Computed values

β-Si3N4, Al–H complex (Al(Si)–H(i)), charge 0, atom: N with 1 H at 1.06 Å, 2 Si at 1.78 Å and 1 Al at 1.92 Å, 1.1 Å from the defect / r²SCAN / Bader charge of N (ground state): -2.12 e / change in the Bader charge of N (from the perfect crystal): 0.19 e